r²SCAN gives P in place of Si at the MoSi<sub>2</sub>(110) (tetragonal) / TaN(0001) (WC-type, Ta-terminated) coincidence interface (one solute atom per 0.71 nm², matched at 4:9 surface cells, rotated by 0.1°, TaN strained by 2.8% and 2.5%) (remark: this method missed its lab check; an idealized interface, with no sites tried inside the TaN; the host has moments that may be an artifact; the conductor would break within itself first) a ΔW<sub>sep</sub> per solute atom (Rice-Wang), solute on the MoSi<sub>2</sub> fracture surface, negative for embrittlement of 0.06 eV and a shift in the work of separation per unit interface area due to segregation, for cleavage leaving the solute on MoSi<sub>2</sub> of 0.01 J/m^2.
ωB97X-D3(BJ) gives gaseous As(OH)(OiPr)2⁺ (doublet, cation of: hydroxydiisopropoxyarsine) a lowest Hirshfeld spin population on one isopropoxo ligand of 0.19 and a highest Hirshfeld spin population on one isopropoxo ligand of 0.23.
r²SCAN predicts that an extra Ni atom in amorphous HfAl2O5 (charge +2, mean over cells) (remark: not checked against measurements; a learned potential made the glass; a lower path may be missing) has an activation barrier for moving 10 Å from the ground-state site of 2.32 eV.
HSE06 predicts that N on O's site with added F near the interface of amorphous Al2O3 on amorphous InGaZnO4 (6.5 Å into the amorphous InGaZnO4 from interface 1) (remark: one site in one model; this method missed its lab check) has a Fermi-contact term A<sub>iso</sub> for N-14, atom of highest spin density, q = +1 of 31.0 MHz.
transition-state theory on HSE06-D3(BJ)//r²SCAN+rVV10 predicts that the reaction O-Zr(C5H5)(NMe2)2* + H2O → O-Zr(C5H5)(NMe2)(OH)* + HNMe2 (co-reactant's ligand exchange; following O-H* + ZrCp(NMe2)3 → O-Zr(C5H5)(NMe2)2* + HNMe2; the grafted Zr is bonded to one O and one OH of the surface) on a-HfO<sub>2</sub> slab with a surface OH concentration of 6.7 per nm² (1.19 nm² cell) (remark: r2SCAN+rVV10 missed its lab check on barriers; one patch of a glass that a learned potential made) has a decadic logarithm of the unimolecular rate constant (s⁻¹) for reaction of the adsorbed complex at 300 °C of 7.0 and a decadic logarithm of the unimolecular rate constant (s⁻¹) for reaction of the adsorbed complex at 400 °C of 7.7.
DD-PBE0 on HSE06 geometries gives the aluminum-hafnium pair (Al<sub>Si</sub>–Hf<sub>Si</sub>) in beta-silicon nitride (charge 0, spin 1/2, about Cs symmetry, nucleus: Si with 4 N at 1.71 to 1.72 Å, 1.72 Å from the atom with the most spin) a Voronoi atomic spin population ρ of 0.005 electrons.
r²SCAN+rVV10 gives one Ne atom in a-TiSi<sub>2</sub>O<sub>6</sub> (at one cell's lowest site, centred 2.91 Å from the nearest atom of the undisturbed glass, closest contact Ne to O 3.11 Å, at rest) (remark: a learned potential made the glass; bonds of the glass change; counted from a lower form of the glass) a Bader atomic charge Q(Ne) of -0.02 e, a maximum host-atom displacement of 0.57 Å and a glass strain energy of 0.00 eV.
HSE06 predicts that the nitrogen-sulfur pair (N<sub>O</sub>–S<sub>O</sub>) in alpha-quartz silica (space group P3<sub>2</sub>21, trigonal) (charge 0, spin 1/2, about C1 symmetry, nucleus: Si with 3 O at 1.61 to 1.62 Å and 1 N at 1.69 Å, 1.69 Å from the atom with the most spin) (remark: the isotropic part lacks core polarization) has a ²⁹Si A-tensor principal component of least magnitude of 33.9 MHz, a middle principal silicon-29 HFC value by magnitude of 35.7 MHz and a silicon-29 hyperfine interaction along the principal axis of strongest coupling of 37.0 MHz.
HSE06 predicts that the oxygen-vacancy–fluorine complex near the interface of o-Hf<sub>0.5</sub>Zr<sub>0.5</sub>O<sub>2</sub>(100) grown on a-SiO<sub>2</sub> (3.0 Å into the orthorhombic Hf0.5Zr0.5O2 from interface 1) (remark: one site in one model; a nearby site is lower; a lower state of another sort isn't counted; not checked against measurements) has a passivation energy ΔE<sub>pass</sub> relative to gas-phase F<sub>2</sub> (negative = exothermic), E<sub>F</sub> at midgap of orthorhombic Hf<sub>0.5</sub>Zr<sub>0.5</sub>O<sub>2</sub> of -4.75 eV and a passivation reaction energy (negative if exothermic) from HF, releasing 1/2 H2 (Fermi level at mid-gap of orthorhombic Hf0.5Zr0.5O2) of -1.84 eV.
rev-vdW-DF2//r²SCAN+rVV10 predicts that the reaction H* + H* → H2(g) (recombinative desorption) at neighbouring atoms of two dimers in one row (Ge-H and Ge-H) on otherwise clean Ge(001)-2×1, with one Ga atom as the first atom's partner in its dimer (2.56 nm² cell) (remark: not checked against measurements) has a ΔE to the non-interacting products (reaction energy) of 0.77 eV and a ΔE<sub>r</sub> to the adsorbed product state, prior to desorption of 0.83 eV.
optB88-vdW//rev-vdW-DF2 predicts that Al(C2H5)3 adsorbed on Al-terminated Al3Ta(110) precovered with 5.7 Br per nm² (1.4 nm² cell) (remark: the same calculation in rev-vdW-DF2 missed its lab check on clean surfaces; an adsorbed state may be short-lived) has an adsorption energy, with more negative values meaning stronger binding of -1.37 eV.
optB88-vdW//rev-vdW-DF2 predicts that the surface reaction AlH(CH<sub>3</sub>)<sub>2</sub>(ads) → Al(CH<sub>3</sub>)<sub>2</sub>(ads) + H(ads) on Al/Ir-terminated IrAl(110) initially covered with CH<sub>3</sub> at 7.8 per nm² (1.02 nm² cell) (remark: this method puts whole depositions too far uphill; an adsorbed state may be short-lived) has a surface reaction energy ΔE, each adsorbate in its own cell of -0.27 eV.
rev-vdW-DF2 predicts that an ordered monolayer of the phosphonic acid C6H2F5O3P (R-PO(OH)2 → RPO3H* + H*, R = pentafluorophenyl, H* on a surface anion) on bare AlN(10-10) (2.59 molecules per nm², 2 per cell) (remark: not checked against measurements; protons moved, so the layer isn't quite the equation's product) has an energy change per molecule on reaction of the gas with the uncoated surface (negative if energy is released) of -6.74 eV and a monolayer formation energy per unit area from the uncoated surface and the gas (negative if favourable) of -17.5 eV/nm².
CCSD(T)//ωB97X-D3(BJ) predicts that gaseous TaF5(NH3) (name: amminepentafluorotantalum) (remark: not checked against measurements) has an ionisation energy (vertical) of 13.75 eV, an adiabatic ionization energy (cation is a weakly bound complex of fragments) of 10.73 eV, an adiabatic electron affinity (EA_a) of 0.38 eV and a vertical detachment energy of the anion of 1.18 eV.
GGA-PBEsol predicts that the band of the C-C stretch of CH bonded to two C and Pt (mixed with the bend of CH bonded to two C and Pt; the 3rd highest in wavenumber of 4 such; one mode per cell) at the reacting site after the step Pt(MeCp)Me3 → C9H15Pt* + H* (Pt(MeCp)Me3 dissociates at a C-H bond of the ring's methyl) on (2×2)-O/Ru(0001), 0.25 ML in hcp hollow sites (1.0 nm² cell) (remark: such values missed their lab check in r2SCAN+rVV10; the product may have lower forms) has a band position (harmonic approximation) of 1283 cm^-1.
r²SCAN predicts that an O atom (bonded to 4 Zn; 3.75 Å from the defect) at an O vacancy (charge +2; the missing O was bonded to 1 Ga and 3 Zn; nearest metals Ga at 2.1 Å, Zn at 2.2 Å, Zn at 2.3 Å, Zn at 2.4 Å and Zn at 3.7 Å) in amorphous Ga-Zn oxide (Ga:Zn = 1:1) (remark: not checked against measurements; a learned potential made the glass; without the cell's charged background, about 0.2 eV higher per unit of positive charge; with the core hole its sign may differ) has an initial-state ΔBE(O 1s) vs. the O mean in the defect-free film of 0.81 eV and an initial-state O 1s core-level binding energy shift relative to the same atom in the defect-free structure of 0.37 eV.
GGA-PBEsol gives the band of the antisymmetric deformation of CH3 bonded to Pt (6 modes per cell) at the reacting site after the step Pt(MeCp)Me3 → C9H15Pt* + H* (Pt(MeCp)Me3 dissociates at a C-H bond of the ring's methyl) on Ir(111), with a quarter layer of O in fcc hollows (2×2) (1.0 nm² cell) (remark: not checked against measurements; the product may have lower forms) a per-cell infrared absorption intensity for light polarized normal to the surface of 8.8 km/mol.
r²SCAN gives barium on the titanium site in tetragonal lead titanate a minimum Ba–O interatomic distance in charge state 0 of 2.47 Å, a magnitude of the Ba displacement from its lattice site for defect charge 0 of 0.78 Å, a minimum Ba–O interatomic distance in charge state -2 of 2.37 Å and a magnitude of the Ba displacement from its lattice site for defect charge -2 of 0.31 Å.
rev-vdW-DF2//r²SCAN+rVV10 predicts that the reaction GeCl4(g) → GeCl3* + Cl* (dissociative adsorption) at neighbouring atoms of two dimers in one row (bare Si and bare Si) on Si(001)-(2×1):H surface, apart from the reacting sites (2.36 nm² cell) (remark: r2SCAN+rVV10 missed its lab check on barriers; a lower path may exist) has an activation energy from the adsorbed state of 0.06 eV, a TS energy vs. separated reactants of -0.33 eV, a reverse barrier of 3.00 eV and an overall energy barrier (largest rise from any state to a later one) of 0.06 eV.
a mean-field microkinetic model on rev-vdW-DF2 (worse than guessing on published processes) gives thermal ALD of NiAl on its own Al-terminated (100) surface, NiCp(NO) then Al(CH<sub>3</sub>)<sub>3</sub> (doses: 10 Pa for 2 s then 100 Pa for 10 s, with 5 s purges) (remark: this model missed its lab check; growth from the precursor alone may be false; the precursor already loosens a ligand as it lands; the model has no sink for the precursor's carbon, so any that stays limits growth; saturation is unsure, as dense layers rebuild the surface; no growth of NiAl, with solid C favoured; that may be false, as this functional puts deposition too far uphill; not yet steady) a net Al gain per ALD cycle at a substrate temperature of 300 °C of 0.034 atoms/nm² and a net Ni gain per ALD cycle at a substrate temperature of 300 °C of 0.00 atoms/nm².
r²SCAN+rVV10 predicts that adsorption of XeF<sub>2</sub> on bare hexagonal La<sub>2</sub>O<sub>3</sub>(0001) (coverage 0.83 per nm², intact) (remark: not checked against measurements; at best metastable, as a reacted form is lower in r2SCAN+rVV10) has an E<sub>ad</sub> (negative values indicate attraction to the surface) of -0.57 eV.
G0W0@ωB97X-D3(BJ)//ωB97X-D3(BJ) predicts that gaseous GaMe2(NHMe) (name: dimethyl(methylamido)gallium) (remark: not checked against measurements) has an ionization energy of occupied level 2, counted from the highest, degenerate levels grouped of 10.0 eV, an ionization energy of occupied level 3, counted from the highest, degenerate levels grouped of 10.9 eV, an ionization energy of occupied level 4, counted from the highest, degenerate levels grouped of 13.2 eV, an ionization energy of occupied level 5, counted from the highest, degenerate levels grouped of 13.8 eV, an ionization energy of occupied level 6, counted from the highest, degenerate levels grouped of 14.5 eV and an ionization energy of occupied level 7, counted from the highest, degenerate levels grouped of 14.5 eV.
PBE0-D3(BJ)//ωB97X-D3(BJ) gives the gas-phase oxidative addition of CH4 to RuCl2(CO)2 to form RuH(CH3)Cl2(CO)2 (remark: the same calculation in ωB97M-V missed its lab check on activation energies; a lower saddle may exist) a 298 K enthalpy of the transition structure for elementary step 1 of 2 on the singlet PES relative to infinitely separated reactants of 16.8 kJ mol⁻¹.
PBEsol on r²SCAN+rVV10 geometries predicts that the 16-formula-unit rutile TiO<sub>2</sub> cell containing 1 Zn in place of Ti and 1 more in interstitial positions (lowest arrangement found, stress-free, space group Cm, the ideal rutile cell's axes a ≤ b) (remark: not checked against measurements; the rutile cell can't hold a distortion that may lower it) has a mean O Born charge Z* parallel to a of -2.86 e, an average Born dynamical charge of O along b of -2.90 e and an average Born effective charge of O along the c axis of -3.51 e.
ωB97M-V/SMD//B3LYP-D4 with 12 explicit outer waters gives [La(SO<sub>4</sub>)(OH)(H<sub>2</sub>O)<sub>6</sub>]⁰(aq) (dodecahedral, singlet, ligand bound by 1 sulfuryl O; ligand, in any protonation state: sulfate) a total IAO charge on the outer water molecules of -0.07 e.
r²SCAN gives an O atom (bonded to 2 Ga and 1 Zn; 1.44 Å from the defect) at interstitial H (charge -1; as a hydroxyl; nearest metals Ga at 2.3 Å, Ga at 2.4 Å, Ga at 2.6 Å, Ga at 2.7 Å and Zn at 3.1 Å) in a-Ga-Zn-O (cation ratio Ga:Zn = 5:1) (remark: not checked against measurements; a learned potential made the glass; metals trap two of the electrons; without the cell's charged background, about 0.2 eV higher per unit of positive charge; with the core hole its sign may differ) an initial-state ΔBE(O 1s) vs. the O mean in the defect-free film of -0.31 eV and an initial-state O 1s core-level binding energy shift relative to the same atom in the defect-free structure of 0.08 eV.
r²SCAN+rVV10 in VASP predicts that an adsorbed C monomer on ML 1T-ZrS<sub>2</sub> (remark: this method missed its lab check on barriers; the adatom is metastable, as it's lower once it enters or rearranges the surface; it may sink or react before it hops; a lower route may have been missed) has a lowest-barrier direction's hop activation energy of 1.381 eV.
RPBE on r²SCAN+rVV10 geometries predicts that the short-circuited Mo(110)/Pca2_1-Hf<sub>0.5</sub>Zr<sub>0.5</sub>O<sub>2</sub>(001)/Mo(110) heterostructure (8 cation planes thick, ordered alloy, bcc Mo strained to fit the film, single domain, polarization counted from cubic fluorite, with Ge in place of all the outermost cations at its top interface, at the top electrode) (remark: the same calculation in r2SCAN+rVV10 missed its lab check; an interface reacted; includes any change in the interface's bonding) has a change in electron Schottky barrier height on polarization reversal (P away from minus toward the electrode) of 1.53 eV.
r²SCAN+rVV10//rev-vdW-DF2 predicts that the reaction MoOBr* → MoBr* + O* on Si-terminated Mo<sub>3</sub>Si(110) precovered with 8.9 O per nm² (1.35 nm² cell) (remark: this method puts whole depositions too far uphill; the surface itself rearranges; the layer rearranges into a lower form than its reference; the layer has a lower arrangement that the search missed) has a surface reaction energy ΔE, each adsorbate in its own cell of 0.08 eV.
PBEsol on rescaled r²SCAN geometries predicts that interstitial H paired with Si substituting for Mo in molybdenum (space group Im-3m, cubic) (108-site supercell, 3.62 Å apart, sharing 1 host neighbour, H beside 4 Mo) (remark: not checked against measurements) has a binding energy of the complex (positive if association is favoured) of 0.024 eV.
LC-ωPBE-D3(BJ)/SMD//B3LYP-D4 predicts that GeH(GeH<sub>3</sub>)<sub>2</sub>-GeH<sub>3</sub> as a germanium cluster model, Ge-Ge bond oxidized by H<sub>2</sub>O<sub>2</sub>(aq) with NH<sub>3</sub>(aq) (3 further explicit waters, etchant at 1 mol/L, its parts already together, one-step oxidation) (remark: this method missed its lab check) has a Gibbs free energy of association of the separated reactants into the reactant complex at 25 °C of 18.7 kJ mol⁻¹, a relative Gibbs energy of the TS referenced to separated reactants (2 Ge-O bonds formed, Ge-Ge bond broken, O-O bond broken, 25 °C) of 170.1 kJ mol⁻¹ and a relative free energy of the product complex (PC) at 25 °C, with the sum of the isolated reactants set to zero of -317.8 kJ mol⁻¹.
RPBE on rescaled r²SCAN geometries gives an extra N atom in amorphous Ta50N32O18 (mean over cells, without zero-point energy) (remark: not checked against measurements; a cell of the glass isn't fully settled; the settled glass's own saddles weren't calculated, which makes the barrier unsure; an unconverged hop may be higher; exchange with the host's own atoms wasn't searched, and may be easier; for H in metallic glasses such barriers are mostly above the measured ones; a learned potential made the glass) a per-atom permeation barrier relative to gaseous N<sub>2</sub> of 0.69 eV.